First-principles data

At the HLE16 level, tetragonal Zr2Rh2AsP in P-4m2, #115 shows a harmonic mean of the directional hole effective masses of 0.357 m0.
According to WC, monoclinic Ba4RhAsBrCl in P2/m, #10 (remark: doubtful) has a harmonic mean of the directional hole effective masses of 0.877 m0.
At the LDA level, hexagonal lithium aluminum sulfide (LiAlS2) in P63/mmc, #194 shows a harmonic mean of the directional hole effective masses of 0.733 m0.
At the r²SCAN+D3(BJ) level, monoclinic In6Te5S in Cm, #8 shows a harmonic mean of the directional hole effective masses of 0.212 m0, an ω_max(Γ) of the simulation cell of 263.4 1/cm and an InTe–InS mixing energy (R-3m endmembers as reference) of 11.35 meV atom⁻¹.
At the r2SCAN level, BaSrCu2S2F2 in P4mm (remark: doubtful) shows a harmonic mean of the directional hole effective masses of 1.044 m0.
According to r²SCAN+D3(BJ)-ATM, monoclinic In5P2As3 in C2, #5 has a harmonic mean of the directional hole effective masses of 0.083 m0.
According to LAK, rhombohedral rubidium thallium oxide (RbTlO2) in R-3m, #166 (constrained to the RbLaO2 lattice) (remark: doubtful) has a harmonic mean of the directional hole effective masses of 1.586 m0.
At the PBEsol level, orthorhombic Y2GeO5 in Cmc21, #36 (remark: doubtful) shows a harmonic mean of the directional hole effective masses of 1.673 m0.
According to r2SCAN, orthorhombic PbGeSi2O8 in Immm, #71 has a harmonic mean of the directional hole effective masses of 1.445 m0, a Hill shear modulus of 119.8 GPa, a VRH-averaged elastic modulus E of 308.5 GPa, a Hill-averaged Poisson ratio of 0.288 and a longitudinal sound speed in the polycrystalline material of 7.778 km/s.
According to r2SCAN, MgZn4O5 in I-4 has a harmonic mean of the directional hole effective masses of 0.713 m0.
At the PBEsol level, Na2LiN9 in C2/m shows a harmonic mean of the directional hole effective masses of 2.201 m0, an ω_max(Γ) of the simulation cell of 2183 1/cm and a NaN3–LiN3 mixing energy (R-3m endmembers as reference) of 8.232 meV atom⁻¹.
At the LDA level, rhombohedral YAlCO in R-3m, #166 shows a harmonic mean of the directional hole effective masses of 0.415 m0.